With hybrid DFT (HSE06), we obtain for a Ni dopant on a Zr site (Ni_{Zr}) in monoclinic ZrO2 [P21/c] (charge -2, spin 1, about C1 symmetry, nucleus: O with 2 Zr at 2.00 to 2.03 Å and 1 Ni at 2.04 Å, 2.04 Å from the atom with the most spin) a p-orbital spin population in the atom's PAW sphere of 0.044 electrons. Calculations on Na on Al's site in alpha-Al2O3 [R-3c] (charge -1, spin 1/2, about C1 symmetry, nucleus: Na with 6 O at 2.04 to 2.25 Å, part of the defect, 2.1 Å from the atom with the most spin) with hybrid DFT (HSE06) (remark: the isotropic part lacks core polarization) yield a principal component of the sodium-23 hyperfine interaction closest to zero of -2.09 MHz, a principal ²³Na hyperfine coupling constant (intermediate in magnitude) of -2.12 MHz and a principal ²³Na hyperfine coupling constant (largest in magnitude) of 20.0 MHz. With r²SCAN ΔSCF on r²SCAN+rVV10 geometries, we obtain for a C atom (in CH3; bonded to 3 H, and to Al of the surface) of the adsorbed product of the step SiMe3* → SiMe2* + Me* (earlier: SiMe3(NMe2) dissociates at its bond to NMe2) on clean Al(111) surface (surface coverage 0.91 nm⁻²) (remark: not checked against measurements; the product may have lower forms) an initial-state term of the carbon 1s core-level shift (CLS) after adding the adsorbate-free surface's work function, taking carbon bonded to 3 H and Si in an isolated (CH₃)₃SiN(CH₃)₂ molecule as zero of 0.03 eV. With hybrid DFT (HSE06), we obtain for a pair made of an As dopant on a Si site and a Zr dopant on a Si site (As_{Si}–Zr_{Si}) in low quartz (SiO2) (charge 0, spin 1/2, about C1 symmetry, nucleus: O with 1 Si at 1.63 Å and 1 As at 1.79 Å, 1.79 Å from the atom with the most spin) (remark: this charge is never the stable one) a Fermi contact hyperfine coupling a_iso of ¹⁷O of -134 MHz, an axial component of the ¹⁷O hyperfine tensor, (A∥ − A_iso)/2 of -31.4 MHz, an electric quadrupole interaction constant eQV_zz/h of O-17 of -6.52 MHz, an EFG asymmetry (Vxx − Vyy)/Vzz of 0.45, a local spin population from Voronoi analysis of 0.184 electrons and an integrated s spin density inside the atomic PAW sphere of 0.016 electrons. With PBEsol (partly with r²SCAN force constants) + T-matrix and Boltzmann transport, we obtain for a Pt dopant on a Ga site (Pt_{Ga}) in Ga1 N1 (q = -1, 2 unpaired e⁻, directional avg., excl. free-carrier scattering) (remark: the same calculation in r2SCAN missed its lab check on dopants that give free carriers; the defect's scattering is probably a little low; leaves out scattering by the defect's spin or reorientation; rough, as it's largely extrapolated to long waves) a phonon heat conductivity for 1 × 10²¹ defects per cubic centimeter at 300 K of 15.1 W m⁻¹ K⁻¹. Calculations on Cl bound to the Nb vacancy in cubic C1 Nb1 [Fm-3m] (Cl with 5 Nb and 9 C neighbors, host C shifted to off-lattice positions) with DFT (r2SCAN) (remark: not checked against measurements; the small cell strains the interstitial, raising its energy) yield an interstitial Cl–vacancy binding energy without zero-point correction (positive = attractive) of 5.06 eV and a ZPE-corrected binding energy of interstitial chlorine to the vacancy (positive for attraction) of 5.06 eV. Calculations on an In atom (bonded to 6 O; to 5 O without the defect; 3.81 Å from the defect) at an O vacancy with one H 3.6 Å away (charge -1; as H on metal; the missing O was bonded to 1 In, 2 Ga and 1 Zn; the metals nearest to the vacant site are Ga at 1.3 Å, In at 1.7 Å, Zn at 2.7 Å, Ga at 3.1 Å and Zn at 3.3 Å) in amorphous 2:1:3 indium-gallium-zinc oxide with LAK on r²SCAN geometries (remark: such values missed their lab check, which had only other elements; a learned potential made the glass; metals trap two of the electrons, and in HSE06 such forms are almost never as stable as charge +1) yield an indium-115 quadrupolar coupling C_Q of 170 MHz. Calculations on one S atom on free-standing monolayer 1H-MoS2 with two S vacancies, one in each face and as close as they can be (where it lands) with HSE06-D3(BJ) on r²SCAN+rVV10 geometries yield a calculated Γ-point band gap (79-atom sheet supercell) of 1.72 eV.